An In atom (neighbours O at 2.05, 2.11, 2.11, 2.11 and 2.25 Å; nearest metal Ga at 2.97 Å; 2.6 Å from the defect) at interstitial H (charge +1; as a hydroxyl; nearest metals Ga at 2.5 Å, In at 2.6 Å, Ga at 2.6 Å, In at 2.6 Å and Ga at 2.7 Å) in amorphous In-Ga mixed oxide with a molar In-to-Ga ratio of 1:5 was studied in DFT (r2SCAN) (remark: not checked against measurements; a learned potential made the glass; without the cell's charged background, about 0.2 eV higher per unit of positive charge; with the core hole its sign may differ), where its initial-state In 1s binding-energy shift (relative to its element's mean in the defect-free film) equals -0.19 eV and its initial-state In 1s binding-energy shift (relative to the same atom without the defect) equals 0.40 eV.